DFT results

Crystal & Symmetry & System & Method & Remark & Result & experiment \\
\hline
ScSbSe$_{3}$ & - & sheet & GGA-PBEsol & - & computed smallest direct gap 1.387 eV & - \\
cubic TiBaO$_{3}$ & - & -0.5% uniaxial strain along [110] & GGA-PBEsol & - & computed band gap 1.80 eV & unstrained TiBaO3 (Pm-3m): band gap = 3.41 eV (thermal gap from high-temperature equilibrium conductivity (above 600 C), conductivity minimum vs PO2) \\
GaAlNAs & P3m1 & on the lattice of GaAlNP & DFT-LDA & doubtful: differences from other cells or methods may come from unequal k-meshes, smearings or other settings & lowest optical phonon at the zone centre (negative if imaginary) 74.19 cm⁻¹ & - \\
In2AsP & P-4m2 & +2.4% biaxial strain in the (001) plane, other dimensions held & r²SCAN & - & energy relative to the unstrained cell 12.82 meV/atom; mean in-plane stress, positive in tension 2.997 GPa & - \\
trigonal Ge$_{2}$SbInTe$_{5}$ & P3m1 & - & PET-OMAD-S (machine-learned potential) & doubtful: it includes the strain energy of another functional's geometry & energy of formation -0.12 eV/atom & - \\
orthorhombic Ti$_{2}$ZrBa$_{3}$O$_{9}$ & Amm2 & -2% uniaxial strain along [100] & GGA-PBE & - & energy relative to the unstrained cell 3.248 meV/atom; uniaxial stress, positive in tension -3.617 GPa & - \\
trigonal ordered Hg$_{0.25}$Zn$_{0.75}$Te & P3m1 & - & Stillinger-Weber (force field) & - & volume 29.6 Å³/atom & - \\
HfGeO4 & P-4m2 & - & HSE06@PBE & - & computed smallest direct gap 2.371 eV & - \\
monoclinic AlInY$_{3}$N$_{5}$ & Cm & on the lattice of Sc3InAlN5 & r²SCAN & - & mean distance to the nearest neighbour 2.113 Å; mean distance from the Y site to its 6 nearest neighbours 2.271 Å & - \\
orthorhombic CdMgHF$_{3}$ & Cmcm & at 6 GPa & GGA-PBE & - & computed smallest direct gap 5.047 eV & - \\
AlB5As6 & P-6m2 & - & PBE+D3(BJ) & - & energy of formation 0.67 eV/atom & - \\
monoclinic VNb$_{2}$TaO$_{10}$ & Pm & +1.2% uniaxial strain along [010] & GGA-PBE & - & volume 13.9 Å³/atom & - \\
TiNbVN3 & Imm2 & +3% uniaxial strain along [100], other dimensions held & SevenNet-l3i5 (machine-learned potential) & - & energy relative to the unstrained cell 11.86 meV/atom; uniaxial stress, positive in tension 12.30 GPa & - \\
rhombohedral NiO & R$\bar{3}$m & -2% uniaxial strain along [11-20] & GGA-PBEsol & - & lattice constant a 2.921 Å; lattice constant c 7.156 Å; density 7.130 g/cm³; mean distance to the nearest neighbour 2.052 Å; shortest distance from Ni to its first shell of neighbours 2.052 Å; longest distance from Ni to its first shell of neighbours 2.066 Å & unstrained NiO (NaCl type, rhombohedrally distorted, R-3m): a = 4.18 Å; unstrained NiO (trigonal, R-3m): density = 6.79 g/cm³ (296 K, X-ray density) \\
hexagonal NiMg$_{2}$ & - & +2.4% biaxial strain in the (10-10) plane & EAM (force field) & - & energy relative to the unstrained cell 4.933 meV/atom; mean in-plane stress, positive in tension 1.662 GPa & - \\
MgNiO2 & R-3m & -1.2% biaxial strain in the (0001) plane & rigid-ion Morse (force field) & - & volume 9.2 Å³/atom & - \\